According to DD-RSH-CAM, interstitial B in alpha-SnO (P4/nmm) (remark: this charge state isn't settled) has a d_NN(B–O) at q = +3 of 1.33 Å.